Rh3Nb2Ca (No. 123) / r2SCAN meta-GGA / states at the Fermi level 1.09 per eV per atom
Zn2Co3V2 (No. 166) / r2SCAN meta-GGA / shear modulus 67.4 GPa / Young's modulus 178 GPa / Poisson ratio 0.32 / density 7.76 g/cm³ / hydrostatic bulk modulus 165 GPa / universal anisotropy index 0.52